r2SCAN gives amorphous Pd40Cu20Ni20P20 (remark: a learned potential made the glass; not converged) a thermoelectric power at 300 K of -0.5 uV/K.

r2SCAN predicts that amorphous Si51Al34Y15 oxide (remark: a learned potential made the glass) has an energy of formation of -3.108 eV/atom.

r²SCAN+rVV10 gives a-SiCN:H (24 at.% Si, 31 at.% C, 28 at.% N and 17 at.% H, density 2.138 g/cm³) (remark: a learned potential made the glass) a harmonic specific heat at 500 K of 1.17 kJ/(kg K) and a harmonic specific heat at 600 K of 1.28 kJ/(kg K).

HSE06 gives the Al self-interstitial in a-Al2O3 (remark: this method missed its lab check; a learned potential made the glass) a σ of the vertical level E − EV over sites, q = +2 → +3 of 0.38 eV and a σ of the vertical level E − EV over sites, q = +1 → +2 of 0.32 eV.

r²SCAN with HSE06's shift predicts that a-GeTeSe (atomic ratio Ge:Te:Se = 35:34:31) (remark: a learned potential made the glass; this method failed a lab check: Tauc gap, between like materials) has a calculated Tauc-plot optical bandgap of 0.699 eV.

r²SCAN+rVV10 predicts that amorphous Si56B44 at 2.219 g/cm³ (remark: a learned potential made the glass) has a Young's modulus E of 141.959 GPa, an average coordination number of 4.690, an average bond length d_avg of 2.084 angstrom, a formation energy E_f of 0.314 eV/atom and a pressure of -4.195 GPa.

r²SCAN+rVV10 gives a-Hf–Al–Zr–Ta–O (20.3 at.% Hf, 5.4 at.% Al, 5.4 at.% Zr, 2.7 at.% Ta and 66.2 at.% O) (remark: a learned potential made the glass) a density of 7.89 g/cm3.

r²SCAN+rVV10 gives a-Zn–Mg–Ga–W–O (29.9 at.% Zn, 9.7 at.% Mg, 3.2 at.% Ga, 3.2 at.% W and 54 at.% O) (remark: a learned potential made the glass; this method failed its lab check; its conductivities tend to be low) a κAF at 600 K of 0.857 W m-1 K-1.

r²SCAN+rVV10 predicts that a-Si–Zr–Ti–B–O (24.6 at.% Si, 4 at.% Zr, 3 at.% Ti, 2 at.% B and 66.3 at.% O) (remark: a learned potential made the glass) has a harmonic specific heat at 100 K of 0.255 kJ/(kg K), a harmonic specific heat at 150 K of 0.390 kJ/(kg K), a harmonic specific heat at 200 K of 0.501 kJ/(kg K), a harmonic specific heat at 250 K of 0.594 kJ/(kg K), a harmonic specific heat at 300 K of 0.672 kJ/(kg K) and a harmonic specific heat at 400 K of 0.789 kJ/(kg K).

r2SCAN predicts that amorphous Co73B21Mo6 (remark: a learned potential made the glass) has a harmonic specific heat at 100 K of 0.219 kJ/(kg K), a harmonic specific heat at 150 K of 0.309 kJ/(kg K), a harmonic specific heat at 200 K of 0.363 kJ/(kg K), a harmonic specific heat at 250 K of 0.398 kJ/(kg K), a harmonic specific heat at 300 K of 0.420 kJ/(kg K) and a harmonic specific heat at 400 K of 0.447 kJ/(kg K).

HSE06 predicts that Cr substituting for Si in a-Al2SiO5 (average over sites) (remark: this method missed its lab check; a learned potential made the glass; HSE06 spreads holes too much in silica) has an ε_vert(+1→0) − E_VBM of 2.47 eV, a vertical defect level below Ec, charge state +1 to 0 of 3.27 eV, an ε_vert(0→-1) − E_VBM of 4.55 eV, a vertical defect level below Ec, charge state 0 to -1 of 1.19 eV, an ε_vert(-1→0) − E_VBM of 1.14 eV and a vertical defect level below Ec, charge state -1 to 0 of 4.60 eV.

r²SCAN+rVV10 gives a-Ga–In–Zn–O (16.9 at.% Ga, 13.6 at.% In, 11.9 at.% Zn and 57.6 at.% O) (remark: a learned potential made the glass) a harmonic specific heat at 500 K of 0.507 kJ/(kg K) and a harmonic specific heat at 600 K of 0.523 kJ/(kg K).